Simulation summary

Within r2SCAN+rVV10 shifted to the HSE06 gap, Sr3SnH2 (strontium tin hydride) [Cmcm, No. 63] is found to have an index of refraction for a-polarized light (589 nm) of 2.52, a refractive index for 589 nm light polarised parallel to the b-axis of 3.14 and a RI at 589 nm (along c) of 2.59.

Within r2SCAN shifted to the HSE06 gap, RbNa2SbO4 [I-42m, No. 121] is found to have a refractive index at 589 nm (E ⊥ c) of 1.69 and a RI at 589 nm (along c) of 1.70.

Within r2SCAN shifted to the HSE06 gap, SmBS3 [Pna21] is found to have an index of refraction for a-polarized light (589 nm) of 2.53, a refractive index for 589 nm light polarised parallel to the b-axis of 2.65 and a RI at 589 nm (along c) of 2.63.

Ba2LaFe3O9 (barium lanthanum iron oxide) [P-3m1, No. 164] was studied in r2SCAN+U shifted to the HSE06 gap, where its refractive index at 589 nm (E ⊥ c) equals 1.93 and its RI at 589 nm (along c) equals 2.18.

Within r2SCAN+rVV10 shifted to the HSE06 gap, C14H10N4 [P21/c] is found to have a refractive index for 589 nm light polarised parallel to the b-axis of 1.71, a refractive index at 589 nm in a direction 15° from the a axis of 1.79 and a principal index of refraction at λ = 589 nm with vibration direction 32° from c of 1.86.

Within r2SCAN shifted to the HSE06 gap + SOC, Rb2Pb(SeO4)2 [R-3m] is found to have a refractive index at 589 nm (E ⊥ c) of 1.83 and a RI at 589 nm (along c) of 1.84.

CsAg2SbSe4 [I222, No. 23] was studied in r2SCAN+rVV10 shifted to the HSE06 gap, where its index of refraction for a-polarized light (589 nm) equals 2.87, its refractive index for 589 nm light polarised parallel to the b-axis equals 2.87 and its RI at 589 nm (along c) equals 2.68.

Within r2SCAN+rVV10 shifted to the HSE06 gap, K4CeDy3S8 (potassium cerium dysprosium sulfide) [R-3m, No. 166] is found to have a refractive index at 589 nm (E ⊥ c) of 2.09 and a RI at 589 nm (along c) of 1.99.

La3GdN4 (lanthanum gadolinium nitride) [P1, No. 1] was studied in r2SCAN shifted to the HSE06 gap, where its refractive index at 589 nm in a direction 57° from the a axis equals 3.25, its n(589 nm) at 35° from the b axis equals 3.51 and its principal index of refraction at λ = 589 nm with vibration direction 23° from c equals 3.48.

Within r2SCAN shifted to the HSE06 gap, Ho5Tc2O12 (holmium technetium oxide) [C2/m, No. 12] is found to have a RI (λ = 589 nm, close to the ac-plane normal) of 1.86, a principal index of refraction at λ = 589 nm with vibration direction 27° from c of 2.08 and a refractive index at 589 nm in a direction 45° from the a axis of 2.23.

Within r2SCAN shifted to the HSE06 gap, CaMg2Al2N4 (calcium magnesium aluminum nitride) [Cm, No. 8] is found to have a refractive index for 589 nm light polarised parallel to the b-axis of 2.16, a principal index of refraction at λ = 589 nm with vibration direction 5° from c of 2.19 and a 589 nm index of refraction with vibration direction approximately normal to (100) of 2.23.

ordered Mg0.5Hg0.5S [Pmc21, No. 26] was studied in r2SCAN shifted to the HSE06 gap, where its index of refraction for a-polarized light (589 nm) equals 2.58, its refractive index for 589 nm light polarised parallel to the b-axis equals 2.51 and its RI at 589 nm (along c) equals 2.53.

Within r2SCAN+rVV10 shifted to the HSE06 gap, RbKPb2Cl6 (rubidium potassium lead chloride) [Amm2, No. 38] is found to have an index of refraction for a-polarized light (589 nm) of 1.99, a refractive index for 589 nm light polarised parallel to the b-axis of 1.93 and a RI at 589 nm (along c) of 1.93.

Within r2SCAN+rVV10 shifted to the HSE06 gap, C12H16CdN2O8 [C2/m, No. 12] is found to have a refractive index for 589 nm light polarised parallel to the b-axis of 1.51, a 589 nm index of refraction with vibration direction approximately normal to (100) of 1.81 and a principal index of refraction at λ = 589 nm with vibration direction 4° from c of 1.84.

Within r2SCAN shifted to the HSE06 gap, Rb3TbDy2O6 [C2/m] is found to have a RI (λ = 589 nm, ⊥ ab plane) of 1.82, a refractive index for 589 nm light polarised parallel to the b-axis of 1.88 and an index of refraction for a-polarized light (589 nm) of 1.88.

C11H13F3O7 [P21] was studied in r2SCAN+rVV10 shifted to the HSE06 gap, where its principal index of refraction at λ = 589 nm with vibration direction 8° from c equals 1.49, its refractive index for 589 nm light polarised parallel to the b-axis equals 1.52 and its 589 nm index of refraction with vibration direction approximately normal to (100) equals 1.57.

Within r2SCAN shifted to the HSE06 gap + SOC, Bi(CO3)F [P-62m, No. 189] is found to have a refractive index at 589 nm (E ⊥ c) of 2.02 and a RI at 589 nm (along c) of 2.27.

Within r2SCAN+rVV10 shifted to the HSE06 gap, LiCdAsS4 [I-4, No. 82] is found to have a refractive index at 589 nm (E ⊥ c) of 2.33 and a RI at 589 nm (along c) of 2.23.

Within r2SCAN shifted to the HSE06 gap, NaLi2PS4 [I-42m, No. 121] is found to have a refractive index at 589 nm (E ⊥ c) of 2.13 and a RI at 589 nm (along c) of 2.09.

Pd(NO3)2·2H2O [P21/c] was studied in r2SCAN+rVV10 shifted to the HSE06 gap, where its refractive index at 589 nm in a direction 27° from the a axis equals 1.63, its refractive index for 589 nm light polarised parallel to the b-axis equals 1.82 and its principal index of refraction at λ = 589 nm with vibration direction 34° from c equals 1.87.

AcPa2NpO8 (actinium protactinium neptunium oxide) [I-4m2, No. 119] was studied in r2SCAN shifted to the HSE06 gap, where its refractive index at 589 nm (E ⊥ c) equals 1.71 and its RI at 589 nm (along c) equals 1.81.

Within r2SCAN+rVV10 shifted to the HSE06 gap, C14H14CuN2O6 [P-1, No. 2] is found to have a refractive index at 589 nm in a direction 37° from the a axis of 1.61, a n(589 nm) at 30° from the b axis of 1.64 and a principal index of refraction at λ = 589 nm with vibration direction 33° from c of 1.71.

Within r2SCAN shifted to the HSE06 gap, BaCO3 [C2/c, No. 15] is found to have a principal index of refraction at λ = 589 nm with vibration direction 28° from c of 1.54, a refractive index for 589 nm light polarised parallel to the b-axis of 1.69 and a refractive index at 589 nm in a direction 51° from the a axis of 1.70. As measured, BaCO3 (witherite, Pnma) has a refractive index of 1.6 (powder, pigment, direction-averaged).

La2Cu2O5 (lanthanum copper oxide) [P-1, No. 2] was studied in r2SCAN shifted to the HSE06 gap, where its RI (λ = 589 nm, close to the ac-plane normal) equals 2.30, its refractive index at 589 nm in a direction 7° from the a axis equals 2.53 and its principal index of refraction at λ = 589 nm with vibration direction 9° from c equals 2.65.